Calculations on a Ta-on-Ga substitution (Ta_Ga) in beta-Ga2O3 (gallium site having 6 oxygen neighbours, mean distance 2.00 Å, excess of spin-up over spin-down worth 0 μB at charge +2 and 1 μB at charge +1) with HISS (remark: the host also self-traps holes; such values missed their lab check) yield a free-to-bound emission linewidth at 0 K (hole capture in charge state +1) of 0.59 eV.
With HISS, we obtain for Y on Al's site next to a vacancy of O in alpha-Al2O3 in R-3c (net spin 1 μB at charge -1 and 0 μB at charge -2) (remark: the spin is unsure; a lower electronic state was found; such values missed their lab check) a free-to-bound emission linewidth at 0 K (hole capture in charge state -2) of 0.70 eV.
Calculations on the Si self-interstitial (Si_i) in zincblende SiC (spin state with total moment 1 μB for defect charge +3 and 2 μB for defect charge +2) with HISS (remark: the spin is unsure; depends on the cell's size; such values missed their lab check) yield an emission FWHM at 0 K for electron capture in charge state +3 of 0.26 eV and a free-to-bound emission linewidth at 0 K (hole capture in charge state +2) of 0.28 eV.
With DD-r2SCAN, we obtain for the H–vacancy complex (H_i–V_O) in ordered Hf0.5Zr0.5O2 in Pc (on the O sublattice with 1 Hf and 2 Zr neighbours, average bond length 2.11 Å, total magnetization 1 μB for q = -2 and 0 μB for q = -3) (remark: the host also self-traps holes; such values missed their lab check) a free-to-bound emission linewidth at 0 K (hole capture in charge state -3) of 0.46 eV.
With DD-r2SCAN, we obtain for the N self-interstitial (N_i) in AlN (spin state with total moment 2 μB for defect charge +1 and 1 μB for defect charge 0) (remark: such values missed their lab check) an emission FWHM at 0 K for electron capture in charge state +1 of 0.55 eV and a free-to-bound emission linewidth at 0 K (hole capture in charge state 0) of 0.66 eV.